CdBe2Se3 (Cmc21) was studied in HSE, where its E_f equals -0.85 eV/atom. Rb2NiTeO6 (P-3m1) was studied in B3LYP, where its E_f equals -1.20 eV/atom. Ce6VO12 (R-3) was studied in r²SCAN, where its E_f equals -3.57 eV/atom. Within r2SCAN+rVV10, As2CdMgSe2Sr3 (R3m, no. 160) is found to have an E_f of -1.60 eV/atom. Within r2SCAN+U, LiNi2O8Si2Ti (Pc, no. 7) is found to have an E_f of -2.54 eV/atom. Within r2SCAN+rVV10, Ag3Cs2Cu3Ge8S24Si6 (R3, no. 146) is found to have an E_f of -0.54 eV/atom. As3Hf3K2P4Pd9 (P-6, no. 174) was studied in r2SCAN+rVV10, where its E_f equals -0.75 eV/atom. BiNi6Sb5 (P-62m, no. 189) was studied in r²SCAN, where its E_f equals -0.20 eV/atom.